At the r²SCAN ΔSCF on r²SCAN+rVV10 geometries level, a C atom (bonded to 3 H and C; 0.9 Å above the adsorbate-free surface's top heavy atom) of intact adsorbed iPrOH on surface of dried amorphous SiO2, with exposed Si atoms under strain and 1.4 free OH per square nanometre (coverage 0.69 per nm²) (remark: its lab check passed, but had no case like this; one small patch, and a learned potential made the glass; the surface is metastable, as it has a lower form; at best metastable, as a reacted form is lower) shows a C 1s BE (vs. E_vac of the adsorbate-free surface, one-point calibration to experiment) of 291.24 eV.